DFT results

Task: estimate the r2SCAN with HSE06 band edges result for Ti substituting for Hf (TiHf) in ordered Hf0.5Zr0.5O2 (P21) (an ordered alloy, in the growth that favours it most, with chemical potentials relative to the elements of -7.8 eV for Ti and -9.21 eV for Hf) (remark: not checked against measurements).
Answer: formation energy at the VBM for charge state +2 -1.15 eV, formation energy at the VBM for charge state 0 0.49 eV, formation energy at the VBM for charge state -1 4.48 eV, formation energy at the VBM for charge state -2 9.37 eV and defect formation energy with EF halfway between the VBM and CBM 0.49 eV

Task: estimate the ωB97M-V//ωB97X-D3(BJ) result for the gas-phase ion-pair formation e⁻ + Cu(acac)(C2H4) → Cu(C2H4)⁺ + acac⁻ + e⁻ (acac: acetylacetonato) (remark: not checked against measurements).
Answer: thermodynamic threshold (T = 0 K) 7.78 eV

Q: What does PBE0-D3(BJ) give for the gas-phase reaction GaBr3(NH2Me) → GaBr3 + MeNH2 (remark: this method missed its lab check)?
A: The ΔH_diss(298 K) of the bond is 138.4 kJ/mol and the entropy change of the reaction at 298 K and 1 bar is 155 J/(mol K).

Q: What does CCSD(T)//ωB97X-D3(BJ) give for the gas-phase dissociative electron attachment e⁻ + OEt → C2H5⁻ + O (parent molecule: ethoxyl radical) (remark: not checked against measurements; a structure keeps a stray imaginary mode)?
A: The thermodynamic threshold (T = 0 K) is 4.10 eV.